DFT results

According to PBEsol on r2SCAN+rVV10 geometries, an isolated slab of 6 cation layers cut parallel to the (-201) plane of β-Ga<sub>2</sub>O<sub>3</sub> (space group C2/m) (indexed on a 12.2 × 3.0 × 5.8 Å cell, 2×1 supercell, 1 O per face each replaced by 2 Cl, per 45 Å² cell) (remark: not checked against measurements) has a surface energy σ (mean of both faces, relative to the crystal and free HCl and H2O at 0 K) of 0.35 J/m^2, an energy relative to the bulk β (C2/m) phase and free HCl and H2O at 0 K of 82.9 meV per cation, a formation energy of the Cl-substituted slab from the clean slab and HCl with loss of H<sub>2</sub>O, per O replaced by 2 Cl (negative if favourable) of -1.565 eV and a magnitude of the vacuum-level step across the film of 0.00 eV.